DFT results

- Li3Ag (Fm-3m): DFT-LDA mean density of states in a window of roughly ±0.2 eV centred on EF 0.379 states/eV per atom, Fermi-surface average of vF 7.321 10⁵ m/s
- NbZrC2 (R-3m): DFT (PBEsol) mean density of states in a window of roughly ±0.2 eV centred on EF 0.315 states/eV per atom, Fermi-surface average of vF 6.316 10⁵ m/s
- WP2 (tungsten diphosphide) (I4/mmm), with the lattice vectors of WAs2: r²SCAN+D3(BJ) mean density of states in a window of roughly ±0.2 eV centred on EF 0.719 states/eV per atom, Fermi-surface average of vF 5.090 10⁵ m/s
- Zn4W3Hf3 (Amm2): LAK mean density of states in a window of roughly ±0.2 eV centred on EF 0.788 states/eV per atom
- HgS (mercuric sulfide) (P3_121): LAK mean density of states in a window of roughly ±0.2 eV centred on EF 0.216 states/eV per atom
- Sn2CuAg5 (Pm), uniaxial strain ε = -1.2% along [001]: PBE+D3 mean density of states in a window of roughly ±0.2 eV centred on EF 0.266 states/eV per atom
- AlB2-type vanadium diboride (P6/mmm), -2% equibiaxial strain in (0001): DFT (PBEsol) mean density of states in a window of roughly ±0.2 eV centred on EF 0.400 states/eV per atom, Fermi-surface average of vF 5.057 10⁵ m/s, E_strained − E_unstrained 15.16 meV/atom, average of the two in-plane principal stresses (tension taken as positive) -16.37 GPa
- Ag3Pd (Cmmm): DFT-LDA mean density of states in a window of roughly ±0.2 eV centred on EF 0.306 states/eV per atom, Fermi-surface average of vF 8.821 10⁵ m/s
- GaInNSb (Pmc2_1), uniaxial strain ε = +1% along [001]: MS2 mean density of states in a window of roughly ±0.2 eV centred on EF 0.115 states/eV per atom
- Pt2IrPd3Ge3 (Pm): DFT (PBEsol) mean density of states in a window of roughly ±0.2 eV centred on EF 0.350 states/eV per atom
- Al6WTi (C2/m): WC mean density of states in a window of roughly ±0.2 eV centred on EF 0.240 states/eV per atom
- Ge2C (P-3m1): DFT (PBEsol) mean density of states in a window of roughly ±0.2 eV centred on EF 0.211 states/eV per atom
- PdPtGe2 (P2_1/m), uniaxial strain ∥ [010]: +3%, transverse dimensions constant: DFT (PBEsol) mean density of states in a window of roughly ±0.2 eV centred on EF 0.271 states/eV per atom, E_strained − E_unstrained 8.086 meV/atom, uniaxial tensile stress (negative in compression) 5.515 GPa
- NiPtCoRu (Pmm2), with the lattice vectors of FeCoPtNi: DFT (PBEsol) (remark: doubtful) mean density of states in a window of roughly ±0.2 eV centred on EF 1.220 states/eV per atom, Fermi-surface average of vF 2.757 10⁵ m/s, spin polarization ratio near the Fermi energy -8.44 %, maximum site-projected spin moment 0.967 μB
- Hf2TiSe6, sheet: DFT-LDA (remark: doubtful) mean density of states in a window of roughly ±0.2 eV centred on EF 0.138 states/eV per atom
- AlScAs2 (P4/mmm): r²SCAN+rVV10 (remark: doubtful) mean density of states in a window of roughly ±0.2 eV centred on EF 0.172 states/eV per atom
- MoVTi2N2 (Imm2): DFT (r2SCAN) mean density of states in a window of roughly ±0.2 eV centred on EF 0.649 states/eV per atom
- HfMoSi2C4 (P3m1), -3% biaxial strain in the (0001) plane, other dimensions held: DFT (PBE) (remark: doubtful) mean density of states in a window of roughly ±0.2 eV centred on EF 0.256 states/eV per atom
- WRe (Cmmm): DFT (r2SCAN) mean density of states in a window of roughly ±0.2 eV centred on EF 0.751 states/eV per atom, Fermi-surface average of vF 7.432 10⁵ m/s
- RuNi2Sn (Fm-3m): PBE+rVV10L mean density of states in a window of roughly ±0.2 eV centred on EF 1.305 states/eV per atom, Fermi-surface average of vF 1.530 10⁵ m/s
- CdTi (P4/nmm): DFT (PBEsol) mean density of states in a window of roughly ±0.2 eV centred on EF 0.577 states/eV per atom, Fermi-surface average of vF 3.727 10⁵ m/s
- NbN (niobium mononitride) (Fm-3m), with the lattice vectors of ZrN: WC mean density of states in a window of roughly ±0.2 eV centred on EF 0.573 states/eV per atom
- Mo2W2Nb3 (Fmm2): DFT (r2SCAN) mean density of states in a window of roughly ±0.2 eV centred on EF 0.644 states/eV per atom
- Ti3NbSi2Ge2 (Pmmm), uniaxial strain ε = -0.75% along [001]: DFT (PBE) mean density of states in a window of roughly ±0.2 eV centred on EF 0.620 states/eV per atom, E_strained − E_unstrained 0.295 meV/atom, uniaxial tensile stress (negative in compression) -0.980 GPa